Compound, Symmetry, Case, Theory, DOS within ~0.4 eV of E_F [states/eV per atom]
Zr8C3N4, "C2/m, #12", -, r2SCAN meta-GGA, 0.250
TiCu9In2, C2/m, -, v2-sregTM, 0.528
Zr2TaNbTe8, "P-3m1, #164", "v_Zr^×, 36-atom simulation cell", r²SCAN+D3(BJ), 0.523
Ta2TiSiC4, "P3m1, #156", "W_Ta (site 1 of 2), 1 of 8 replaced", r²SCAN+SOC, 0.392